DFT results

Formula; Space group; System; Theory; Remark; Result
β-Si3N4; P63/m; Tc on Si's site, charge +2, spin 1/2, about Cs symmetry, nucleus: N with 2 Si at 1.79 Å and 1 Tc at 1.85 Å, 1.85 Å from the atom with the most spin; HSE06; -; spin-up minus spin-down p occupation in the atom's PAW sphere 0.133 electrons
homogeneous gas reaction in which PtCl₂(CO)₂ and GeH₄ swap ligands to yield PtHCl(CO)₂ and GeH₃Cl; -; -; transition-state theory with Eckart tunneling on PBE0-D3(BJ)//ωB97X-D3(BJ); not checked against measurements; "common logarithm of the high-pressure limiting rate coefficient in cm³ molecule⁻¹ s⁻¹ at 100 °C -27.3; common logarithm of the high-pressure limiting rate coefficient in cm³ molecule⁻¹ s⁻¹ at 200 °C -24.4; common logarithm of the high-pressure limiting rate coefficient in cm³ molecule⁻¹ s⁻¹ at 300 °C -22.4; common logarithm of the high-pressure limiting rate coefficient in cm³ molecule⁻¹ s⁻¹ at 400 °C -21.0"